DFT results

[r2SCAN] Ca3WO6 (R-3): lattice constant a = 9.358 angstrom, unit-cell parameter c = 10.97 angstrom
[HSE06] hexagonal VRh3 (P6_3/mmc), neutral rhodium monovacancy, 24-atom cell, V-rich (remark: doubtful: it includes the strain energy of another functional's geometry): formation energy E_f = 2.25 eV
[PET-OMat-S (machine-learned potential)] tetragonal NbRuRhAl(110) surface (P4mm), 8.5 Å film: specific surface energy = 2.01 J m⁻²
[r2SCAN] Cs2ScCoBr6 (P-3m1), neutral Br vacancy, 30-atom cell: average outward relaxation of the first-neighbor shell around the defect = -0.063 angstrom, maximum change in position of a host atom = 0.310 angstrom
[HSE06+D3] monoclinic BiSbS3 (C2/m): mean interlayer distance = 9.470 angstrom
[r2SCAN] monoclinic Ga2S2Te(010) surface (Cc), 6.9 Å film: calculated band gap Eg = 1.43 eV
[PET-MAD-S 1.6 (machine-learned potential)] monoclinic Sr2Pt2Al3 (C2/m): bulk modulus = 70 GPa
[PBEsol] orthorhombic Pd7InGe2 (Fmmm), substitutional silicon on the germanium site, 1 in 6: density of states within about 0.4 eV of the Fermi energy = 0.299 states/eV per atom
[r2SCAN] triclinic Sr2ZrTaO6 (P-1), substitutional vanadium on the tantalum site, 1 in 4: density of states within about 0.4 eV of the Fermi energy = 0.146 states/eV per atom, DOS spin polarization near EF = 2.63 %, total spin moment per cell = 2.719 μ_B, maximum local spin moment = 2.052 μ_B
[DD-r²SCANH] tetragonal BaZrO3 (barium zirconate) (I4/mcm), substitutional vanadium on the zirconium site, 1 in 8: calculated HOMO-LUMO gap = 3.954 eV, total spin moment per cell = 1 μ_B, maximum local spin moment = 0.876 μ_B
[r2SCAN] monoclinic CdMg3Zn2Te6 (Cm): cell volume per atom = 32.2 Å³ per atom
[MN15-L] θ-Al2Cu, substitutional nickel on the aluminum site, 3.12% Ni: density of states within about 0.4 eV of the Fermi energy = 0.329 states/eV per atom
[r²SCAN+rVV10] tetragonal BZrN2Cl (I-4m2), substitutional carbon on the nitrogen site, 1 in 10: calculated largest energy gap near the Fermi level = 1.335 eV, calculated HOMO-LUMO gap = 1.335 eV
[HSE06] hexagonal Hf4GeC2Bi(11-20) surface (P-6m2), 6.7 Å film: WF = 3.67 eV
[PBEsol] monoclinic Ga6P5Sb(010) surface (Cm), 17.6 Å film: specific surface energy = 0.91 J m⁻²
[HISS+SOC] orthorhombic BaMgO2(001) surface (Pnma), 12.0 Å film: calculated Eg (direct) = 4.936 eV
[PBEsol] orthorhombic ordered SnCdSTe0.25Se0.75 (Fmm2): E_form = -0.43 eV per atom
[PBEsol] tetragonal cesium superoxide(001) surface (I4/mmm), 14.3 Å film: specific surface energy = 0.12 J m⁻²
[rVV10] monoclinic HfSbSe4 (C2/m), neutral hafnium monovacancy, 36-atom cell, from the pure elements: formation energy E_f = 6.55 eV
[MS1] Zr2O, film, in (010) orientation,, about 8 Å thick, with Hf for the outermost Zr: density of states within about 0.2 eV of the Fermi energy = 0.966 states/eV per atom
[HSE06] monoclinic TiNb3Co4Si4 (Pm): cell volume per atom = 14.7 Å³ per atom
[PBEsol] monoclinic RhPt8Al2(100) surface (C2/m), 13.3 Å film: WF = 4.91 eV
[r²SCAN+SOC] tetragonal MgPd7As2Te2 (I4/mmm), substitutional germanium on the arsenic site, 1 in 4: density of states within about 0.4 eV of the Fermi energy = 0.406 states/eV per atom
[HISS] triclinic V2AgO6(100) surface (P-1), 13.8 Å film: net spin moment = 0.11 μ_B/atom
[PBEsol] orthorhombic CuAl2PSe2 (F222) (remark: doubtful: it relaxed to a cell whose proportions differ from the given one's by over 8%): c33 = 104.6 GPa, c44 = 42.07 GPa, Poisson's ratio from the Hill-averaged bulk and shear moduli = 0.316, longitudinal sound velocity vl (polycrystalline) = 5.492 km s⁻¹, transverse sound velocity vt of the polycrystalline aggregate = 2.847 km s⁻¹, elastic Debye temperature θD = 343.3 K
[HSE06] CdHg5SeTe5 (P1), Cl substituting for Te (site 1 of 5), 1 in 10: calculated HOMO-LUMO gap = 0.000 eV
[r²SCAN+rVV10] rhombohedral Pt2AgB(11-20) surface (R3m), 9.1 Å film: WF = 4.92 eV
[SevenNet-l3i5 (machine-learned potential)] orthorhombic Ca3Rh(100) surface (Pnma), 7.6 Å film: specific surface energy = 0.36 J m⁻²
[LDA] tetragonal AgSnBi(100) surface (I4mm), 8.4 Å film: density of states within about 0.2 eV of the Fermi energy = 0.511 states/eV per atom
[r2SCAN] ScPtNiGa (P-6m2): density of states within about 0.2 eV of the Fermi energy = 0.629 states/eV per atom
[HSE06] tetragonal In3Ga2AlSb6 (P-4m2), substitutional tin on the gallium site, 1 in 4 (remark: doubtful: it includes the strain energy of another functional's geometry): ΔE_sub = 1.06 eV
[r2SCAN] tetragonal VPd5Au2(100) surface (I4/mmm), 5.9 Å film (remark: doubtful): WF = 4.90 eV